formula  space group  case  method  remark  WF [eV]
Zr3RhNi2Ga3  P-62m  (10-10) surface, 12.0 Å film  GGA-PBEsol  -  4.02
1T-TiSSe  P3m1, No. 156  nanosheet, 3 layers  r²SCAN  doubtful  5.59
orthorhombic CaCuIn₂  Cmcm, No. 63  (010) surface plane, 10.6 Å film  vdW-DF3-opt1  -  3.09
orthorhombic ScGeTe₄  Cmc2₁, No. 36  nanosheet, 1 layer  r²SCAN+rVV10  -  5.13